Computed values

When a two-dimensional (2D) nanosheet of BSe is calculated with LDA, the ionization potential is 5.9 eV.

We ran HISS on the (101) surface of scheelite CaWO₄ (14.2 Å film) and found that its ionization potential is 8.0 eV.

We ran HSE06 on the (010) surface of AgMnBr₃ [#12] (12.2 Å film) and found that its ionization potential is 7.5 eV.

When a (11-20) thin film of KZnP (about 8 Å thick) is calculated with LDA, the ionization potential is 4.0 eV.

When the (100) surface of KNa₂P [#59] (14.7 Å film) is calculated with r²SCAN+rVV10, the ionization potential is 3.3 eV.

When the (001) surface of SrMgSn [#62] (17.5 Å film) is calculated with HSE06, the ionization potential is 2.4 eV.

We ran HSE06 on the (11-20) surface of ZnAlPS [R3m] (17.2 Å film) and found that its ionization potential is 6.3 eV.

When the (110) surface of CsCl-type CsH [#221] (10.5 Å film) is calculated with vdW-DF-C09, the ionization potential is 2.6 eV.